[DFT (r2SCAN)] MoW2S3Se3, two-dimensional structure, +3.6% uniaxial strain in its plane, at right angles to a shortest lattice vector, other dimensions held (remark: doubtful): IP = 5.49 eV
[DFT (PBE)] GaAsP2, two-dimensional structure (remark: doubtful): IP = 5.52 eV
[DFT (PBEsol)] H2MnO2, two-dimensional structure, +1% biaxial strain in its plane: IP = 1.77 eV
[HSE06@PBE] CdH2O2, two-dimensional structure: IP = 5.88 eV
[DFT (r2SCAN)] SnO, two-dimensional structure, -0.5% uniaxial strain along a shortest lattice vector: IP = 5.78 eV
[DFT (r2SCAN)] ZrSn2S6, two-dimensional structure, on the lattice of Sn2GeS6: IP = 6.96 eV
[DFT (r2SCAN)] TiHfSiGeTe8, two-dimensional structure (remark: doubtful): IP = 4.90 eV
[optB88-vdW] Sc2SeTe2, sheet, +2% uniaxial strain in its plane, at right angles to a shortest lattice vector (remark: doubtful): IP = 5.19 eV
[BLYP] Sb2S3, two-dimensional structure, +0.8% uniaxial strain along a shortest lattice vector: IP = 5.73 eV
[DFT (PBEsol)] In3SbTe6, two-dimensional structure, on the lattice of Bi3SbTe6 (remark: doubtful): IP = 5.31 eV
[DFT-LDA] BiSbTe3, two-dimensional structure, +1.5% uniaxial strain in its plane, at right angles to a shortest lattice vector: IP = 4.56 eV
[DFT (PBEsol)] PbBrI, sheet (remark: doubtful): IP = 6.73 eV
[DFT-LDA] ordered WS0.5Se1.5, two-dimensional structure (remark: doubtful): IP = 5.68 eV
[DFT-LDA] ZrS2, two-dimensional structure, +1.5% biaxial strain in its plane: IP = 6.59 eV
[hybrid DFT (HSE06)] BiSb3Te6, sheet: IP = 5.23 eV
[DFT (PBEsol)] ordered WS1.5Se0.5, two-dimensional structure (remark: doubtful): IP = 5.77 eV